First-principles data

the pre-reaction complex of the gas-phase protolysis WCl₆ + N₂H₄ → W(NH₂NH)Cl₅ + HCl (spin singlet) was studied in PW6B95-D3(BJ)//ωB97X-D3(BJ) (remark: not checked against measurements), where its enthalpy at 298 K with respect to the infinitely separated reactants equals -30.1 kJ mol⁻¹.
the gas-phase reaction SiH3(NsBu2) + HF → SiH3F + HNsBu2 was studied in PBE0-D3(BJ) (remark: not checked against measurements; the barrier from the reactants' complex may be much higher), where its apparent enthalpy barrier of the single step at 298 K, relative to infinitely separated reactants equals 2.5 kJ mol⁻¹ and its activation entropy at 298 K and 1 bar for a single step, relative to separated reactants equals -167 J/(mol K).
Within HSE06 on r²SCAN geometries, an O atom (bonded to 2 Ga and 1 Zn; 3.86 Å from the defect) at an O vacancy holding two H (charge +2; as one H on metal and a hydroxyl; the missing O was bonded to 1 In, 1 Ga and 1 Zn; nearest metals Zn at 1.9 Å, In at 2.1 Å, Ga at 2.7 Å, Zn at 3.4 Å and Zn at 3.4 Å) in low-density non-crystalline InGaZnO₄ (mass density 5.53 g/cm³) (remark: such values missed their lab check; a learned potential made the glass) is found to have a ¹⁷O quadrupole coupling C_Q (eQV_zz/h) of 5.20 MHz.
Within scalar-relativistic Hartree-Fock, an isolated pair of neutral Rb and Zr atoms (lowest electronic state found, relative to the separate atoms) (remark: not checked against measurements) is found to have an interatomic potential energy U(r) at r = 0.3 Å of 9315.1 eV, an interatomic potential energy U(r) at r = 0.35 Å of 6211.8 eV, an interatomic potential energy U(r) at r = 0.4 Å of 4347.1 eV, an interatomic potential energy U(r) at r = 0.45 Å of 3184.0 eV, an interatomic potential energy U(r) at r = 0.5 Å of 2293.1 eV and an interatomic potential energy U(r) at r = 0.6 Å of 1241.2 eV.
gaseous iPr-fmd⁺ (singlet, rearranged, cation of: the neutral radical of the N,N'-diisopropylformamidinato ligand) was studied in ωB97X-D3(BJ), where its shortest C–H distance equals 1.092 Å, its shortest C-C distance equals 1.477 Å and its shortest C–N distance equals 1.241 Å.
The band of the skeletal bend at Al bonded to four N (mixed with the rock of CH3 bonded to Al and Si; symmetric Si-C stretch of CH3 bonded to Si; the higher in wavenumber of 2 such; one mode per cell) at the reacting site after the step SiMe3(NMe2) → SiMe3* + NMe2* on bare AlN(10-10) (simulation cell of 0.9 nm²) was studied in r²SCAN+rVV10 (remark: the product may have lower forms; less sure, as it couples to atoms that were held), where its ω_harm equals 683 cm-1.
Within ωB97X-D3(BJ), an intermediate of the gas-phase reaction Zr(N(CH3)2)4 + cyclo[NHSiH2NHSiH2] → Zr(NHSiH2NHSiH2N(CH3)2)(N(CH3)2)3 (singlet, with both the old and the new bonds; second reactant: a molecular model of a silazane ring of two Si; surface modeled: silicon nitride) (remark: a structure keeps a stray imaginary mode) is found to have an entropy relative to the separated reactants at 298 K and 1 bar of -220.1 J/(mol K).
Within RPBE//rev-vdW-DF2, the elementary step Ir(CH₂CHCCH₂)* + * → Ir* + CH₂CHCCH₂* on Ir(111) is found to have a forward barrier Ea,fwd, referenced to the adsorbed reactant of 0.78 eV.
Co(PF₃)* dissociation to Co* + PF₃* over Al/Co-terminated CoAl(110) was studied in harmonic transition-state theory on r²SCAN+rVV10//rev-vdW-DF2 (remark: the same calculation in rev-vdW-DF2 missed its lab check on barriers; the energy of spin polarization is rev-vdW-DF2's; the saddle has no imaginary mode on a rigid slab; may be too high, as its change with spin is borrowed; an earlier saddle may be higher; the saddle is mainly another motion than the bond's breaking; the slab's lower magnetic state isn't used), where its lg(k_fwd/s⁻¹) at 200 °C equals 12.3, its lg(k_fwd/s⁻¹) at 300 °C equals 12.3 and its lg(k_fwd/s⁻¹) at 400 °C equals 12.3.
Within r²SCAN+rVV10, the reaction Si-N + H2O → Si-OH + H-N of one molecule with one Si-N bond in Si₄₀O₄₀N₁₈C₁₀H₁₄ model of amorphous SiOCN with 11 at.% hydrogen (at one 1.76 Å bond picked as typical, with the attacked Si bonded to 2 O and 2 N, and the leaving N to 3 Si at angles of 119° and 124° to the bond, in the product) (remark: the glass is a bond-switching model) is found to have a net Bader charge of the silicon atom under attack of 3.19 e, a net atomic charge of the leaving N from Bader analysis of -1.99 e, a Bader charge of the oxygen from the molecule of -1.48 e and a QTAIM charge of the transferred H atom of 0.47 e.
H2 adsorbed on amorphous Al₂O₃ slab with a surface OH density of 7.2 nm⁻² after a single ligand exchange between Ru(EtCp)2 and O-H* giving O-Ru(EtCp)* and HEtCp (supercell area of 1.11 nm²) was studied in HSE06-D3(BJ)//r²SCAN+rVV10 (remark: not checked against measurements; one patch of a glass that a learned potential made; the adsorbed molecule has a nearly broken bond; the slab has a lower form), where its energy change on adsorption of the intact molecule (negative if bound) equals -0.19 eV.
One impact of a neutral 6.8 eV Xe atom on bare (111) face of Pt (incident angle 30° (0° = normal), undeflected path 1.38 Å from one Pt and 1.86 Å from a second, both in the topmost layer, sample at 0 K, frame with the highest force on the projectile) was studied in PBEsol on r²SCAN geometries (remark: not checked against measurements; one trajectory, not a mean), where its potential energy U, with U = 0 for the slab at rest and the projectile infinitely far away equals 2.61 eV.
a ferroelectric Pca2_1 Hf₀.₅Zr₀.₅O₂(111) film sandwiched between Ru(0001) electrodes under short-circuit conditions (6 cation planes thick, ordered alloy, hcp Ru strained to fit the film, abrupt single-domain model, polarization counted from cubic fluorite, with Y in place of all the outermost cations and 1/2 O removed for each outermost cation at its top interface, polarized toward the top interface) was studied in r²SCAN+rVV10 (remark: not checked against measurements), where its polarisation perpendicular to the film for its central atomic structure at E = 0, relative to Fm-3m fluorite equals 35.8 μC/cm², its displacement field D in the middle of the film equals 36.7 μC/cm², its out-of-plane strain εzz in the middle of the film (vs. bulk at the same in-plane lattice constants) equals 0.2 % and its average out-of-plane polar off-centering of cations relative to anions in the bulk equals 0.17 Å.
Within ωB97M-V//ωB97X-D3(BJ), the gas-phase dissociation RhCp(PF3)⁺ → RhCp + PF3⁺ (remark: not checked against measurements) is found to have a dissociation energy D_0 of 6.36 eV.
Within HSE06 on r²SCAN geometries, an O atom (neighbours Ga at 1.87 Å (which has 5 O), Ga at 1.93 Å (4 O), In at 2.15 Å (6 O); 2.85 Å from the defect) at an O vacancy (charge +1; the missing O was bonded to 1 In, 2 Ga and 1 Zn; nearest metals Ga at 1.8 Å, In at 2.3 Å, Zn at 2.7 Å, Ga at 2.8 Å and Zn at 3.2 Å) in amorphous 1:4:1 indium-gallium-zinc oxide (remark: a learned potential made the glass; this form is never the stable one in HSE06) is found to have a s-orbital spin population in the atom's PAW sphere of 0.009 electrons and a p-electron spin moment of the atom within its PAW sphere of 0.041 electrons.
the gas-phase dissociative ionization e⁻ + Ru(dmbd)(CO) → Ru(dmbd) + CO⁺ + 2 e⁻ (dmbd: 2,3-dimethylbutadiene) was studied in ωB97M-V//ωB97X-D3(BJ) (remark: not checked against measurements), where its thermochemical onset at 0 K equals 16.28 eV.
Within harmonic transition-state theory on RPBE//rev-vdW-DF2, CH₃O(a) → HCHO(a) + H(a) on the Si-terminated (111) face of NiSi₂ (remark: the barrier may be too low, as DFT didn't follow the whole path) is found to have a lg(k_fwd/s⁻¹) at 200 °C of -5.6, a lg(k_fwd/s⁻¹) at 300 °C of -2.5, a lg(k_fwd/s⁻¹) at 400 °C of -0.2 and a common logarithm of the rate constant of the back reaction in s⁻¹ per site, at 300 °C and unit coverages of 4.8.
SiH₄/ScSi(010) (Sc/Si-terminated, axis convention c < a < b) was studied in rev-vdW-DF2 (remark: this method missed its lab check on binding energies), where its Gibbs adsorption energy within the harmonic approximation at 200 °C and 10 Pa equals -0.01 eV, its Gibbs adsorption energy within the harmonic approximation at 300 °C and 10 Pa equals 0.22 eV and its Gibbs adsorption energy within the harmonic approximation at 400 °C and 10 Pa equals 0.44 eV.
Hf₀.₅Zr₀.₅O₂:Ti (6.25 cat%) in the monoclinic P21/c phase (on a (111) polar-phase template at +2% epitaxial strain, in its own energetically favored orientation, one Hf₁₅Zr₁₅Ti₂O₆₄ quasirandom configuration) was studied in r²SCAN+rVV10, where its average Z*_Born(Ti) equals 5.16 e, its average Z*_Born(Hf) equals 5.24 e, its average Z*_Born(Zr) equals 5.30 e and its average Z*_Born(O) equals -2.63 e.
An O atom (bonded to 3 Ga; 2.42 Å from the defect) at interstitial H (charge -1; as H on metal; nearest metals Ga at 1.7 Å, Ga at 1.8 Å, Ga at 2.3 Å, Ga at 2.8 Å and In at 3.3 Å) in non-crystalline In-Ga oxide of metal composition In:Ga = 1:5 was studied in r2SCAN (remark: such values missed their lab check; a learned potential made the glass; usually not the lowest form at this charge), where its ¹⁷O quadrupole coupling C_Q (eQV_zz/h) equals 5.28 MHz and its quadrupolar asymmetry parameter ηQ equals 0.61.
Within HSE06 on r²SCAN geometries, an O atom (bonded to 1 In and 2 Ga; to 1 In, 2 Ga and 1 Zn without the defect; 3.00 Å from the defect) at interstitial H (charge +1; as a hydroxyl; nearest metals Zn at 2.3 Å, Zn at 2.6 Å, Zn at 2.6 Å, In at 2.7 Å and In at 2.8 Å) in amorphous 1:1:2 indium-gallium-zinc oxide (remark: such values missed their lab check; a learned potential made the glass) is found to have a ¹⁷O quadrupole coupling C_Q (eQV_zz/h) of 4.04 MHz.
the gas-phase dissociation SO2(OH) → SO(OH) + O was studied in PBE0-D3(BJ)//ωB97X-D3(BJ) (remark: not checked against measurements), where its bond cleavage energy at 0 K equals 3.80 eV.
A substitutional boron impurity neighboring an interstitial cobalt atom in Si-I (charge 0, spin 1, about C3v symmetry, nucleus: Si with 4 Si at 2.36 to 2.41 Å and 1 Co at 2.44 Å, 2.44 Å from the atom with the most spin, mean of 3 alike) was studied in HSE06 (remark: the isotropic part lacks core polarization), where its smallest-magnitude principal value of the ²⁹Si hyperfine tensor equals -5.14 MHz, its ²⁹Si principal hyperfine coupling constant (intermediate in magnitude) equals -7.43 MHz and its silicon-29 hyperfine interaction along the principal axis of strongest coupling equals -8.92 MHz.
An aluminum-for-lanthanum substitution in hexagonal La₂O₃ (P3̄m1) (charge +1, spin 1/2, about Cs symmetry, nucleus: O with 5 La at 2.67 to 2.80 Å and 4 O at 2.96 to 3.01 Å, with the most spin) was studied in PBEsol on HSE06 geometries, where its Fermi contact hyperfine coupling a_iso of ¹⁷O equals -21.4 MHz, its electron–nuclear dipolar coupling constant T for ¹⁷O (A∥ = A_iso + 2T) equals -81.7 MHz, its oxygen-17 quadrupole coupling constant (QCC) equals -9.50 MHz and its spin density integrated over the atom's Voronoi cell equals 0.582 electrons.